ZnMg2F6 (P321) by DFT-r2SCAN -> total magnetic moment per atom 0.00 μB/atom
Mg6TiAlB4 (P-6m2) by DFT-r2SCAN -> total magnetic moment per atom 0.00 μB/atom
Ni2BaP2 (I4/mmm) by DFT-r2SCAN -> total magnetic moment per atom 0.00 μB/atom
TaYPb2O6 (Fm-3m) by DFT-r2SCAN -> total magnetic moment per atom 0.00 μB/atom
CuLa3Cl3 (Pm-3m) by DFT-r2SCAN -> total magnetic moment per atom 0.00 μB/atom
Mn2CoNiO6 (R3) by r²SCAN+U -> total magnetic moment per atom 0.10 μB/atom
SrAl2SiP (P3m1) by DFT-r2SCAN -> total magnetic moment per atom 0.00 μB/atom
CaIn2 (Imma) by DFT-r2SCAN -> total magnetic moment per atom 0.00 μB/atom